First-principles data

r²SCAN+rVV10 predicts that the (210) surface of CaRhAs2 (Pnma) has a specific surface energy of 1.00 J/m2.
r2SCAN predicts that a (2 0 -1)-oriented CsIn5S8 surface (C2/m) has a specific surface energy of 0.25 J/m2.
r2SCAN gives a (1 1 1)-oriented U2NiGe2 surface (C2/m) a specific surface energy of 1.49 J/m2.
r2SCAN gives the (0001) surface of Li3MgGa2 (P63/mmc) a specific surface energy of 0.61 J/m2.
r2SCAN predicts that a (1 1 0)-oriented IrPdB surface (Fdd2) has a specific surface energy of 2.13 J/m2.
r2SCAN predicts that a (1 1 0)-oriented Bi24Nb2O41 surface (P222) (remark: perhaps lowered by a distortion) has a specific surface energy of 0.76 J/m2.
r2SCAN predicts that the (001) surface of Zr2Be2Tl (P4/mbm) has a specific surface energy of 2.14 J/m2.
r²SCAN+rVV10 predicts that the (10-10) surface of (H3O)2TiF6 (P321) has a specific surface energy of 0.04 J/m2.
r2SCAN gives a (1 1 0)-oriented MgCdZn2S4 surface (Pc) a specific surface energy of 0.48 J/m2.
r2SCAN gives a (1 0 0)-oriented SmIrSb surface (Pnma) a specific surface energy of 1.16 J/m2.
r2SCAN predicts that the (100) surface of Ba4Hf3TiO12 (P4/mmm) has a specific surface energy of 1.18 J/m2.
r2SCAN gives a (1 1 0)-oriented TiW surface (Cmmm) a specific surface energy of 2.76 J/m2.
PBEsol predicts that the (001) surface of Zr5AuIn2 (P4/mmm) has a specific surface energy of 1.78 J/m2.
r2SCAN predicts that a (10-11)-oriented MAX-phase V2GaN surface has a specific surface energy of 1.79 J/m2.
r2SCAN gives the (010) surface of ZnBe2Se3 (Cc) a specific surface energy of 0.49 J/m2.
r2SCAN gives a (1 0 3)-oriented DyFe2B2 surface (I4/mmm) a specific surface energy of 2.02 J/m2.